According to ωB97M-V//ωB97X-D3(BJ), the gas-phase reaction SeF5⁻ → SeF4⁻ + F (remark: not checked against measurements) has a 0 K dissociation energy of 4.15 eV.

At the ωB97M-V//ωB97X-D3(BJ) level, the reaction YCl⁺(g) → Y(g) + Cl⁺(g) (remark: not checked against measurements; an atom's spin-orbit lowering may be too small) shows a 0 K dissociation energy of 11.60 eV.

According to ωB97M-V//ωB97X-D3(BJ), GeF2⁺ formation from gaseous GeF2Cl⁺ by neutral loss of Cl (remark: not checked against measurements) has a 0 K dissociation energy of 3.68 eV.

According to ωB97M-V//ωB97X-D3(BJ), the gas-phase dissociation TiCl2(OMe)2⁻ → TiCl(OMe)2⁻ + Cl (remark: not checked against measurements; a ground state's spin is unsure) has a 0 K dissociation energy of 5.18 eV.

According to ωB97M-V//ωB97X-D3(BJ), the dissociation of C2H3Cl⁺ into CHCl⁺ and CH2 in the gas phase (parent molecule: chloroethylene) (remark: not checked against measurements) has a 0 K dissociation energy of 6.42 eV.

According to ωB97M-V//ωB97X-D3(BJ), the gas-phase dissociation SiCl2Br⁺ → SiCl2⁺ + Br (remark: not checked against measurements) has a 0 K dissociation energy of 3.89 eV.

At the ωB97M-V//ωB97X-D3(BJ) level, the gas-phase fragmentation of the RuS anion to S⁻ and neutral Ru (remark: not checked against measurements; an atom's spin-orbit lowering may be too small) shows a 0 K dissociation energy of 3.44 eV.

At the ωB97M-V//ωB97X-D3(BJ) level, Cu(PF3)⁺ formation from gaseous CuCl(PF3)⁺ by neutral loss of Cl (remark: not checked against measurements; the double hybrid and the other functionals disagree) shows a 0 K dissociation energy of 1.43 eV.

At the ωB97M-V//ωB97X-D3(BJ) level, the gas-phase dissociation SiMeF2⁺ → SiF2 + CH3⁺ (remark: not checked against measurements) shows a 0 K dissociation energy of 3.84 eV.

At the ωB97M-V//ωB97X-D3(BJ) level, the gas-phase dissociation SO2I2⁺ (in loosely held pieces) → SOI2 + O⁺ (remark: not checked against measurements) shows a 0 K dissociation energy of 9.84 eV.

At the ωB97M-V//ωB97X-D3(BJ) level, the gas-phase dissociation WCp(NO)⁺ → W(NO)⁺ + Cp (remark: not checked against measurements; spin-contaminated; a ground state's spin is unsure) shows a 0 K dissociation energy of 5.69 eV.

According to ωB97M-V//ωB97X-D3(BJ), the gas-phase dissociation AlF3(OMe2)⁻ (in loosely held pieces) → AlF3⁻ + Me2O (remark: not checked against measurements; the ion is at best metastable; a dipole-bound anion wouldn't show in this basis) has a 0 K dissociation energy of 0.25 eV.

According to ωB97M-V//ωB97X-D3(BJ), the gas-phase dissociation MoCpH2⁺ (rearranged) → MoH2 + Cp⁺ (remark: not checked against measurements) has a 0 K dissociation energy of 5.18 eV.

At the ωB97M-V//ωB97X-D3(BJ) level, the gas-phase reaction SnCl2(OH)2⁻ → SnCl2(OH)⁻ + OH (remark: not checked against measurements) shows a 0 K dissociation energy of 1.82 eV.

At the ωB97M-V//ωB97X-D3(BJ) level, the gas-phase dissociation AlMe2(OH2)⁺ → AlMe(OH2) + CH3⁺ (remark: not checked against measurements) shows a 0 K dissociation energy of 6.92 eV.

At the ωB97M-V//ωB97X-D3(BJ) level, the gas-phase dissociation Al(EtCp)Me2⁻ (rearranged) → AlMe2⁻ + EtCp (remark: not checked against measurements; the ion is at best metastable) shows a 0 K dissociation energy of 2.37 eV.

At the ωB97M-V//ωB97X-D3(BJ) level, the gas-phase dissociation TiCl3(OSiMe3)⁻ → TiCl2(OSiMe3) + Cl⁻ (remark: not checked against measurements) shows a 0 K dissociation energy of 2.76 eV.

At the ωB97M-V//ωB97X-D3(BJ) level, the gas-phase dissociation GaMe(hfac)⁺ → GaMe + hfac⁺ (rearranged) (hfac: hexafluoroacetylacetonato) (remark: not checked against measurements) shows a 0 K dissociation energy of 6.54 eV.

According to ωB97M-V//ωB97X-D3(BJ), the gas-phase dissociation ReO(OMe)⁺ → Re(OMe) + O⁺ (remark: not checked against measurements) has a 0 K dissociation energy of 12.48 eV.

According to ωB97M-V//ωB97X-D3(BJ), anion dissociation (WCl2Br3⁻ → WClBr3 + Cl⁻, gas phase) (remark: not checked against measurements; far from the other functionals) has a 0 K dissociation energy of 2.69 eV.

At the ωB97M-V//ωB97X-D3(BJ) level, the gas-phase dissociation C2N2⁺ → NCC⁺ + N (parent molecule: cyanogen) (remark: not checked against measurements) shows a 0 K dissociation energy of 6.40 eV.

At the ωB97M-V//ωB97X-D3(BJ) level, the gas-phase dissociation C7F8⁺ → C7F7 (SMILES F[C](F)c1c(F)c(F)c(F)c(F)c1F) + F⁺ (parent molecule: octafluorotoluene) (remark: not checked against measurements) shows a 0 K dissociation energy of 12.76 eV.

At the ωB97M-V//ωB97X-D3(BJ) level, the gas-phase dissociation OsMe2⁺ → OsMe⁺ + CH3 (remark: not checked against measurements) shows a 0 K dissociation energy of 3.04 eV.

According to ωB97M-V//ωB97X-D3(BJ), the gas-phase dissociation BH3(py)⁻ → BH2(py) + H⁻ (py: pyridine) (remark: not checked against measurements) has a 0 K dissociation energy of 2.75 eV.

According to ωB97M-V//ωB97X-D3(BJ), the gas-phase dissociation TiCl3(StBu)⁺ → TiCl2(StBu)⁺ + Cl (remark: not checked against measurements; the ion is at best metastable) has a 0 K dissociation energy of 2.45 eV.

At the ωB97M-V//ωB97X-D3(BJ) level, the gas-phase dissociation Ru(allyl)(CO)3⁻ → Ru(CO)3 + allyl⁻ (remark: not checked against measurements) shows a 0 K dissociation energy of 4.11 eV.

At the ωB97M-V//ωB97X-D3(BJ) level, the gas-phase dissociation SiF3(SMe)⁻ (in loosely held pieces) → SiF2(SMe)⁻ + F (remark: not checked against measurements) shows a 0 K dissociation energy of 5.22 eV.

According to ωB97M-V//ωB97X-D3(BJ), the gas-phase dissociation SbFBr2⁻ → SbBr2⁻ + F (remark: not checked against measurements; a ground state's spin is unsure) has a 0 K dissociation energy of 4.46 eV.

At the ωB97M-V//ωB97X-D3(BJ) level, the gas-phase dissociation Si(CH2Ph)F3⁺ → Si(CH2Ph)F2⁺ (rearranged) + F (remark: not checked against measurements) shows a 0 K dissociation energy of 4.93 eV.

According to ωB97M-V//ωB97X-D3(BJ), the breakup of the gaseous In(NH3)⁺ ion into a singly charged indium cation and neutral NH3 (remark: not checked against measurements) has a 0 K dissociation energy of 1.09 eV.

According to ωB97M-V//ωB97X-D3(BJ), the gas-phase dissociation GeCl3(NiPr2)⁺ → GeCl3 + NiPr2⁺ (rearranged) (remark: not checked against measurements) has a 0 K dissociation energy of 0.02 eV.

At the ωB97M-V//ωB97X-D3(BJ) level, the gas-phase dissociation EtCOMe⁺ → CH3CH2C(O)CH2⁺ (rearranged) + H (parent molecule: 2-butanone) (remark: not checked against measurements) shows a 0 K dissociation energy of 1.31 eV.